Calculated properties

According to transition-state theory on optB88-vdW//r2SCAN+rVV10, the reaction HfCp2Cl2 → Hf(C5H5)2Cl* + Cl* (HfCp2Cl2 = dichlorobis(cyclopentadienyl)hafnium) at a full inhibitor layer of acetic acid (bound by AcOH → C2H3O2* + ½ H2; 7.4 per nm²) on W(110) (clean surface) (1.48 nm² surface unit cell, gas-phase pressure of 10 Pa) (remark: not checked against measurements; from a constrained structure, not a true saddle; with estimated vibrations) has a base-10 logarithm of the unimolecular rate constant from the adsorbed state in s⁻¹ at 250 °C of -47.3.